Calculated properties

Sc6Sn2As in P-62m by DFT (r2SCAN) -> interband ε2 (3 eV) 11, interband ε2 (5 eV) 8.9
Zr4Zn3Al in P4/mmm by DFT (r2SCAN) -> interband ε2 (3 eV) 15, interband ε2 (5 eV) 8.2
Sr₂HfZrAs₄ in P2/m by DFT (r2SCAN) -> interband ε2 (0.5 eV) 1.4, interband ε2 (0.75 eV) 0.63, interband ε2 (1 eV) 7.5, interband ε2 (1.25 eV) 21, interband ε2 (1.5 eV) 20, interband ε2 (2 eV) 14
Sr2Ru2As2N in C2/m by DFT (r2SCAN) -> interband ε2 (0.5 eV) 40, interband ε2 (0.75 eV) 19, interband ε2 (1 eV) 18, interband ε2 (1.25 eV) 19, interband ε2 (1.5 eV) 20, interband ε2 (2 eV) 12
Sr₃Al₄ in Immm by DFT (r2SCAN) -> interband ε2 (3 eV) 7.9, interband ε2 (5 eV) 4.7
Sc4Ru2RhIn in R-3m by DFT (r2SCAN) -> interband ε2 (3 eV) 12, interband ε2 (5 eV) 11
La₃Cu₄Si₄ in Immm by DFT (r2SCAN) -> interband ε2 (0.5 eV) 25, interband ε2 (0.75 eV) 13, interband ε2 (1 eV) 15, interband ε2 (1.25 eV) 23, interband ε2 (1.5 eV) 22, interband ε2 (2 eV) 19
Ca₂Cu₁₅Al₂ in R3̄m by DFT (r2SCAN) -> interband ε2 (3 eV) 7.2, interband ε2 (5 eV) 5.0
ScPtIn₅ in P4/mmm by DFT (r2SCAN) -> interband ε2 (0.5 eV) 41, interband ε2 (0.75 eV) 34, interband ε2 (1 eV) 33, interband ε2 (1.25 eV) 30, interband ε2 (1.5 eV) 28, interband ε2 (2 eV) 27
Sr2Pt7AlAs3 in I-4m2 by DFT (r2SCAN) -> interband ε2 (3 eV) 10, interband ε2 (5 eV) 6.8
zinc tin arsenide in R3m by r2SCAN+rVV10 -> interband ε2 (3 eV) 9.3, interband ε2 (5 eV) 13
HfCu₇Al₅ in Imm2 by DFT (r2SCAN) -> interband ε2 (0.5 eV) 97, interband ε2 (0.75 eV) 57, interband ε2 (1 eV) 35, interband ε2 (1.25 eV) 31, interband ε2 (1.5 eV) 25, interband ε2 (2 eV) 21
CaYPd₆ in P4/mmm by DFT (r2SCAN) -> interband ε2 (0.5 eV) 7.4, interband ε2 (0.75 eV) 3.5, interband ε2 (1 eV) 5.7, interband ε2 (1.25 eV) 20, interband ε2 (1.5 eV) 21, interband ε2 (2 eV) 13
B2 CoGa in Pm-3m by DFT (r2SCAN) -> interband ε2 (3 eV) 8.8, interband ε2 (5 eV) 13
Sr2Pd5Pt5 in Pmmm by DFT (r2SCAN) -> interband ε2 (3 eV) 10, interband ε2 (5 eV) 4.3
Li₃Au₃In₂ in R3m by DFT (r2SCAN) -> interband ε2 (0.5 eV) 96, interband ε2 (0.75 eV) 62, interband ε2 (1 eV) 39, interband ε2 (1.25 eV) 23, interband ε2 (1.5 eV) 14, interband ε2 (2 eV) 13